First-principles data

| Compound | System | Functional | Remark | In 3d core-level shift (CLS) from the mean In binding energy in the pristine film [eV] |
|---|---|---|---|---|
| amorphous In-Zn oxide (In:Zn = 2:1) | In atom (with a share of the trapped electrons; neighbours O at 2.12, 2.19, 2.23 and 2.30 Å; nearest metal In at 2.84 Å; 4.78 Å from the defect) at an O vacancy holding one H (charge -1; as H on metal; the missing O was bonded to 4 In; nearest metals In at 2.0 Å, In at 2.2 Å, In at 2.3 Å, In at 2.6 Å and Zn at 3.5 Å) | LAK ΔSCF on r²SCAN geometries | not checked against measurements; a learned potential made the glass; it may ionize in a larger cell; metals trap two of the electrons, and in HSE06 such forms are almost never as stable as charge +1; without the cell's charged background, about 0.2 eV higher per unit of positive charge | -0.32 |
| amorphous In-Ga-Zn oxide (In:Ga:Zn = 10:1:1) | In atom (with a share of the trapped electrons; neighbours O at 2.07, 2.09 and 2.20 Å; nearest metal In at 2.86 Å; 1.93 Å from the defect) at an O vacancy (charge 0; the missing O was bonded to 4 In; nearest metals In at 1.5 Å, In at 1.9 Å, In at 2.4 Å, In at 2.6 Å and In at 3.7 Å) | r²SCAN ΔSCF | not checked against measurements; a learned potential made the glass; includes a lasting rearrangement of the glass | -0.08 |
| amorphous multicomponent oxide with In, Ga and Zn cations in a mole ratio of 2:1:1 | In atom (with a share of the trapped electrons; neighbours O at 2.06, 2.14 and 2.16 Å; nearest metal Ga at 2.66 Å; 1.77 Å from the defect) at an O vacancy with one H 2.3 Å away (charge -1; as H on metal; the missing O was bonded to 1 In, 1 Ga and 1 Zn; the metals nearest to the vacant site are Ga at 1.6 Å, In at 1.8 Å, Zn at 2.6 Å, Zn at 2.9 Å and Ga at 3.4 Å) | r²SCAN ΔSCF | not checked against measurements; a learned potential made the glass; metals trap two of the electrons, and in HSE06 such forms are almost never as stable as charge +1; without the cell's charged background, about 0.2 eV higher per unit of positive charge | -0.42 |
| amorphous multicomponent oxide with In, Ga and Zn cations in a mole ratio of 3:2:1 | In atom (neighbours O at 2.07, 2.17, 2.18 and 2.28 Å; H at 1.75 Å; nearest metal Ga at 3.22 Å; 1.75 Å from the defect) at interstitial H (charge -1; as H on metal; nearest metals In at 1.8 Å, Ga at 2.5 Å, Zn at 2.7 Å, In at 3.0 Å and Ga at 3.1 Å) | r²SCAN ΔSCF | not checked against measurements; a learned potential made the glass; usually not the lowest form at this charge; without the cell's charged background, about 0.2 eV higher per unit of positive charge | -0.23 |